Calculated properties

bare Rh(111), O atom (bonded to N) of intact adsorbed NO, coverage 1.01 per nm² | PBEsol ΔSCF on r2SCAN+rVV10 geometries (remark: not checked against measurements) | XPS chemical shift of O 1s vs. O bonded to 2 H in H2O(g) (adsorbate-free surface work function added): -3.77 eV
InGaZnO4 in the amorphous phase, O atom (of a hydroxyl; neighbours Zn at 2.00 Å (which has 4 O), In at 2.17 Å (3 O); H at 0.976 Å; 0.98 Å from the defect) at interstitial H (charge -1; as a hydroxyl; nearest metals In at 2.6 Å, Zn at 2.6 Å, Ga at 2.7 Å, Ga at 2.8 Å and In at 3.0 Å) | HSE06 ΔSCF on r2SCAN geometries (remark: a learned potential made the glass; metals trap two of the electrons, and in HSE06 such forms are almost never as stable as charge +1; includes a lasting rearrangement of the glass; without the cell's charged background, about 0.2 eV higher per unit of positive charge) | ΔE_B(O 1s) with respect to the pristine-film O average: 0.23 eV
clean (111) surface of copper, O atom (in O3Ru; bonded to Ru, and to 3 Cu of the surface; one of 2 alike) of the adsorbed product of the step RuO4 → RuO3* + O*, coverage 1.14 per nm² | r2SCAN ΔSCF on r2SCAN+rVV10 geometries (remark: not checked against measurements; the product may have lower forms) | ΔBE(O 1s) vs. O bonded to Ru in RuO4(g) (adsorbate-free surface work function Φ added): -4.80 eV | O 1s initial-state shift vs. Ru-bound O in RuO4(g), adsorbate-free surface work function added: -1.36 eV | final-state effect on the O 1s core-electron binding energy shift from O bonded to Ru in gaseous RuO4, with energy scales aligned by adding the adsorbate-free surface's work function: -3.44 eV
amorphous mixed oxide of indium, gallium and zinc in the atomic proportions 1:3:2, O atom (neighbours Ga at 1.84 Å (which has 4 O), Ga at 1.88 Å (5 O), In at 2.17 Å (5 O)), defect-free, quenched sample 7 | HSE06 ΔSCF on r2SCAN geometries (remark: not checked against measurements; a learned potential made the glass) | ΔE_B(O 1s) with respect to the pristine-film O average: 0.30 eV
a-Al2O3-coated a-InGaZn4O7, O atom (bonded to 1 Al at 1.84 Å, 1 Zn at 2.04 Å and 2 In at 2.23 to 2.49 Å; 3.9 Å from the defect's centre; 0.2 Å into the amorphous InGaZn4O7 from the interface) at an O vacancy with added 2 F (charge 0; 0.9 Å into the amorphous Al2O3 from the interface) in a stack | HSE06 ΔSCF (remark: atoms' shifts narrowly missed their lab check; one small model of the interface) | ΔBE (O 1s, same atom, with defect minus without): 0.20 eV
clean Si-Co-Si trilayer-terminated CoSi2(111), O atom (in OS; bonded to S, and to Si of the surface) of reacted SOCl2 (split into OS (on Co and Si) and 2 × Cl (on Co and Si)), coverage 0.91 per nm² | RPBE ΔSCF on r2SCAN+rVV10 geometries (remark: not checked against measurements; other products may be lower) | ΔBE(O 1s) vs. O bonded to S in SOCl2(g) (adsorbate-free surface work function Φ added): -3.14 eV
SiO2(101) (α-cristobalite, single SiOH: 4.9 nm⁻²), O atom (in C6H15HfO3; bonded to C and Hf; one of 2 alike) of the adsorbed product of the step O-Hf(OiPr)3* + H2O → O-Hf(OH)(OiPr)2* + iPrOH (earlier: Hf(OiPr)4 monomer binds at O-H and loses OiPr as iPrOH), coverage 0.61 per nm² | r2SCAN ΔSCF on r2SCAN+rVV10 geometries (remark: not checked against measurements; the product may have lower forms) | core-level O 1s binding-energy shift (relative to O bonded to C and Hf in gaseous Hf(OiPr)4): 0.43 eV | initial-state part of the O 1s shift (relative to O bonded to C and Hf in gaseous Hf(OiPr)4): 0.94 eV | final-state (screening) part of the O 1s shift (relative to O bonded to C and Hf in gaseous Hf(OiPr)4): -0.51 eV
Al2O3 on GaN(0001), O atom (bonded to 2 Al at 1.82 to 1.90 Å and 1 Ga at 1.90 Å; 1.0 Å into the amorphous Al2O3 from the interface at the Ga face (0001) of GaN) in a stack | PBEsol ΔSCF on HSE06 geometries (remark: atoms' shifts narrowly missed their lab check; one small model of the interface; the glass has partly ordered) | oxygen 1s binding energy minus its average over the interior of the amorphous Al2O3 layer: -0.51 eV | O 1s binding-energy shift in the initial-state approximation, referenced to the mean line inside the amorphous Al2O3 layer: 0.12 eV | final-state contribution to the O 1s core-level shift relative to the mean line inside the amorphous Al2O3: -0.63 eV
baddeleyite-type HfO2, S-on-O substitution complexed with interstitial H, charge -1, on the O site with 3 Hf at 2.04 to 2.14 Å, atom: O with 3 Hf at 2.01 to 2.32 Å, 2.7 Å from the defect | PBEsol ΔSCF on r2SCAN geometries (remark: such values missed their lab check) | oxygen 1s core-electron binding energy minus its value at the same site in the defect-free lattice: -0.58 eV | O 1s core-level shift with respect to the site-averaged pristine bulk value: -0.82 eV
SiO2/GaN(1-100) stack, O atom (bonded to 2 Si at 1.61 Å with an angle of 119°; 1.6 Å into the amorphous SiO2 from the interface) in a stack | r2SCAN ΔSCF on HSE06 geometries (remark: atoms' shifts narrowly missed their lab check; one small model of the interface) | oxygen 1s binding energy minus its average over the interior of the amorphous SiO2 layer: -0.11 eV
a-In-Ga-O (cation ratio In:Ga = 3:1), O atom (of a hydroxyl; neighbours In at 2.19 Å (which has 6 O), In at 2.29 Å (6 O), In at 2.33 Å (6 O); H at 0.992 Å; 0.99 Å from the defect) at interstitial H (charge +1; as a hydroxyl; nearest metals In at 2.7 Å, In at 2.8 Å, In at 2.8 Å, In at 3.0 Å and In at 3.0 Å) | HSE06 ΔSCF on r2SCAN geometries (remark: a learned potential made the glass; includes a lasting rearrangement of the glass; without the cell's charged background, about 0.2 eV higher per unit of positive charge) | ΔE_B(O 1s) with respect to the pristine-film O average: 1.03 eV
amorphous Ga2O3, O atom (of a hydroxyl; neighbours Ga at 1.90 Å (which has 4 O), Ga at 2.15 Å (5 O); H at 0.970 Å; 0.97 Å from the defect) at interstitial H (charge +1; as a hydroxyl; nearest metals Ga at 2.4 Å, Ga at 2.6 Å, Ga at 2.6 Å, Ga at 3.1 Å and Ga at 3.4 Å) | LAK ΔSCF on r2SCAN geometries (remark: a learned potential made the glass; includes a lasting rearrangement of the glass; without the cell's charged background, about 0.2 eV higher per unit of positive charge) | ΔE_B(O 1s) with respect to the pristine-film O average: 1.92 eV